Calculated properties

At the r2SCAN level, Ge3P2 (Imma) shows a net spin moment of 0.00 μ_B/atom.
According to HSE06, PbSiTeO6 (P312) has a net spin moment of 0.00 μ_B/atom.
At the r2SCAN level, Ge3SeS2 (Cmc2_1, no. 36) shows a net spin moment of 0.00 μ_B/atom.
At the r2SCAN level, Sr2TaSbO6 (P21/c) shows a net spin moment of 0.00 μ_B/atom.
According to r²SCAN+D3, BiIBr2 (Pnma) has a net spin moment of 0.00 μ_B/atom.
According to r²SCAN+rVV10, BaIBr (R3m) has a net spin moment of 0.00 μ_B/atom.
According to r2SCAN, AgCd4P3 (I-4m2, no. 119) has a net spin moment of 0.00 μ_B/atom.
At the r2SCAN level, SrMg2Sb2 (P-3m1, no. 164) shows a net spin moment of 0.00 μ_B/atom.